First-principles data

r2SCAN meta-GGA run on Ag4Au3 (100) surface (C2/m), t_film = 12.3 Å finished: workfunction = 4.8 eV
HSE03 run on Hf5Zn (110) surface (P4/mmm), t_film = 6.7 Å finished: workfunction = 4.1 eV